DFT results

The initial uptake of (1-ethyl-1,4-cyclohexadiene)(ethylbenzene)ruthenium with no inhibitor on bare Ru(0001) versus 4H-SiC(0001), with one OH on each top Si atom (precursor at 10 Pa) was studied in transition-state theory on optB88-vdW//r2SCAN+rVV10 (no better than guessing on published processes) (remark: r2SCAN+rVV10 missed its lab check on sticking probabilities; first steps on ideal surfaces, not a film's selectivity; the limits are for a further step that takes 1 s or no time; this approach missed its lab check on selectivity; uptake on Ru(0001) may be too high; uptake on hydroxylated SiC is rough), where its lower bound of log10 of the Ru(0001)-to-hydroxylated-SiC uptake-rate ratio at 150 °C equals 14.2, its lower bound of log10 of the Ru(0001)-to-hydroxylated-SiC uptake-rate ratio at 250 °C equals 12.5, its lower bound of log10 of the Ru(0001)-to-hydroxylated-SiC uptake-rate ratio at 350 °C equals 11.3, its upper limit of log10 of the uptake rate on Ru(0001) over that on hydroxylated SiC at 150 °C equals 21.4, its upper limit of log10 of the uptake rate on Ru(0001) over that on hydroxylated SiC at 250 °C equals 19.9 and its upper limit of log10 of the uptake rate on Ru(0001) over that on hydroxylated SiC at 350 °C equals 17.5.